When a crystalline Al gate electrode on Al₂O₃, with 2 O/nm² at the interface is calculated with r2SCAN meta-GGA (remark: a learned potential made the glass), the work function Φ of the detached electrode is 4.098 eV and the work per unit area to separate the interface without relaxation is 1.579 J m-2.
When a film of orthorhombic TiSi (001) on tetragonal RbN₃ (100) is calculated with r2SCAN+rVV10 (remark: this method failed a lab check: work of separation), the interfacial work of separation is 1.01 J m-2.